Computed values

DFT (r2SCAN) predicts that Ta2O5 (tantalum pentoxide) in No. 87 has a net magnetic moment μ of 0.00 μB per atom.

r2SCAN+rVV10 predicts that Sb7O6F3 in No. 160 has a net magnetic moment μ of 0.00 μB per atom.

r2SCAN+rVV10 gives Sr3GaN3 in No. 14 a net magnetic moment μ of 0.00 μB per atom.

r2SCAN+rVV10 predicts that MgZnTe2 in P-4m2 has a net magnetic moment μ of 0.00 μB per atom.

r2SCAN+rVV10 gives pyrite-type CdS2 in No. 205 a net magnetic moment μ of 0.00 μB per atom.

r2SCAN+rVV10 predicts that K8Mg7InOF23 in No. 99 has a net magnetic moment μ of 0.00 μB per atom.

DFT (r2SCAN) gives Sr2Am2O5 in No. 63 (remark: the magnetic order is undecided) a net magnetic moment μ of 1.33 μB per atom.

r2SCAN+U predicts that Mn2Sc3AlO8 in No. 212 has a net magnetic moment μ of 0.00 μB per atom.

DFT (r2SCAN) predicts that Mn9Ge in No. 83 (remark: the magnetic order is undecided) has a net magnetic moment μ of 0.36 μB per atom.

hybrid DFT (HSE06) predicts that K2TaNbO6 in No. 38 has a net magnetic moment μ of 0.00 μB per atom.

DFT (r2SCAN) gives Al4SiAs2Te in I-4 a net magnetic moment μ of 0.00 μB per atom.

PBE0 predicts that Li10SrLa4Al4SiO20 in No. 8 has a net magnetic moment μ of 0.00 μB per atom.

DFT (r2SCAN) gives Zr3O5(TeO3) in No. 2 a net magnetic moment μ of 0.00 μB per atom.

DFT (r2SCAN) predicts that MoSi62N in No. 160 has a net magnetic moment μ of 0.00 μB per atom.

hybrid DFT (HSE06) predicts that Tl2PbTiO4 in No. 31 has a net magnetic moment μ of 0.00 μB per atom.

DFT (r2SCAN) gives In31TcO32 in No. 99 a net magnetic moment μ of 0.00 μB per atom.